Within r²SCAN on r²SCAN+rVV10 geometries, a Hf atom (in C8H21HfN2O; bonded to 2 N and O, and to 2 O of the surface) of the adsorbed product of the step O-Hf(NEt2)3* + H2O → O-Hf(NEt2)2(OH)* + HNEt2 (earlier: Hf(NEt2)4 binds at O-H and loses NEt2 as HNEt2) on hydroxylated m-HfO$_{2}$($\bar{1}$11) slab with 2.3 singly coordinated and 2.3 bridge-bonded OH groups per nm² of surface (coverage 0.76 × 10¹⁴ cm⁻²) (remark: the product may have lower forms) is found to have a net Bader charge of the hafnium atom in the ground state of 2.47 e, a Bader charge on core-ionised Hf, counting the hole's positive charge of 2.54 e and an adsorbate Bader electron gain in the core-hole state (overstates charge transfer) of 0.38.